Simulation summary

According to harmonic transition-state theory on rev-vdW-DF2, the surface reaction Si₂Cl₆(ads) → 2 SiCl₃(ads) on Si-terminated tetragonal MoSi₂(112) with 4.8 I per nm² coadsorbed (slab area 1.24 × 10⁻¹⁴ cm² per cell) (remark: this method missed its lab check on clean surfaces' barriers; the barrier may be too high, as the path starts above the reactants' lowest state; the surface itself rearranges; the layer rearranges into a higher form than its reference, and a lower one may exist; may be too fast, as any rise to the separated fragments isn't counted) has a log10(kf/s⁻¹) at 200 °C of -15.9, a log10(kf/s⁻¹) at 300 °C of -11.1, a log10(kf/s⁻¹) at 400 °C of -7.7 and a log10 of the reactive sticking probability at 300 °C, assuming no blocking by the layer of -25.0.
According to harmonic transition-state theory on r²SCAN+rVV10//rev-vdW-DF2, the reaction Rh(EtCp)(cod)* → Rh(cod)* + (EtCp)* on Rh(111) precovered with 10.2 H per nm² (1.57 nm² cell, cod: 1,5-cyclooctadiene) (remark: the same calculation in rev-vdW-DF2 missed its lab check on clean surfaces' barriers; the path may rise further; only an estimate, as no saddle converged; the slab's lower magnetic state isn't used; may be too fast, as any rise to the separated fragments isn't counted) has a log10(kf/s⁻¹) at 200 °C of 8.3, a log10(kf/s⁻¹) at 300 °C of 9.0 and a log10(kf/s⁻¹) at 400 °C of 9.5.
According to harmonic transition-state theory on rev-vdW-DF2, SiCl₂CH₂CHCH₂(a) → CH₂CHCH₂(a) + SiCl₂(a), CoSi₂(110), Co/Si termination (remark: this method missed its lab check on barriers) has a log10(kf/s⁻¹) at 200 °C of 0.9, a log10(kf/s⁻¹) at 300 °C of 3.0, a log10(kf/s⁻¹) at 400 °C of 4.5 and a log10 kb (s⁻¹ per site, unit coverages) at 300 °C of 7.5.
According to harmonic transition-state theory on rev-vdW-DF2, CH₃OH(ad) → CH₂OH(ad) + H(ad) on Mo(110) with toluene precoverage 1.1 nm⁻² (slab area 1.75 × 10⁻¹⁴ cm² per cell) (remark: this method missed its lab check on clean surfaces' barriers) has a log10(kf/s⁻¹) at 200 °C of 6.2, a log10(kf/s⁻¹) at 300 °C of 7.1, a log10(kf/s⁻¹) at 400 °C of 7.8 and a log10 kb (s⁻¹ per site, unit coverages) at 300 °C of 3.0.
At the harmonic transition-state theory on rev-vdW-DF2 level, the reaction Hf(MeCp)(NH)* + H* → Hf(NH)* + MeCpH* on Hf/N-terminated HfN(100) (MeCpH: 1-methylcyclopentadiene) (remark: this method missed its lab check on barriers; the saddle is only one stage's, and another may be higher; a lower path, on which other bonds change too, may exist; DFT didn't follow the whole path) shows a log₁₀(k1/s⁻¹), forward step, per site with θ = 1 for each adsorbed reactant, T = 200 °C of -11.8, a log₁₀(k1/s⁻¹), forward step, per site with θ = 1 for each adsorbed reactant, T = 300 °C of -7.7, a log₁₀(k1/s⁻¹), forward step, per site with θ = 1 for each adsorbed reactant, T = 400 °C of -4.8 and a log10 kb (s⁻¹ per site, unit coverages) at 300 °C of 8.3.
According to harmonic transition-state theory on rev-vdW-DF2, the reaction CH2N(CH2)CH2CH2N* → CH2CH2N(CH2)CH2* + N* on Al-terminated Ni2Al3(10-11) (remark: this method missed its lab check on barriers) has a log10(kf/s⁻¹) at 200 °C of 0.1, a log10(kf/s⁻¹) at 300 °C of 2.5, a log10(kf/s⁻¹) at 400 °C of 4.1 and a log10 kb (s⁻¹ per site, unit coverages) at 300 °C of -4.6.
According to harmonic transition-state theory on RPBE//rev-vdW-DF2, the reaction Ru(CH3NC(CH3)NCH2)(Me-amd)* → Ru(Me-amd)* + CH3NC(CH3)NCH2* on Ru(10-15) (Me-amd: N,N'-dimethylacetamidinate) has a log10(kf/s⁻¹) at 200 °C of 8.5, a log10(kf/s⁻¹) at 300 °C of 9.2, a log10(kf/s⁻¹) at 400 °C of 9.7 and a log10 kb (s⁻¹ per site, unit coverages) at 300 °C of 2.4.
According to harmonic transition-state theory on RPBE//rev-vdW-DF2, SiH₂I₂* dissociating to SiHI₂* + H* on Co/Si-terminated CoSi(100) at 0.6 iPr-dad/nm² (1.56 nm² cell, iPr-dad: 1,4-diisopropyl-1,4-diazabutadiene) (remark: an adsorbed state may be short-lived; it may split as it lands) has a log10(kf/s⁻¹) at 200 °C of 10.8, a log10(kf/s⁻¹) at 300 °C of 11.2 and a log10(kf/s⁻¹) at 400 °C of 11.6.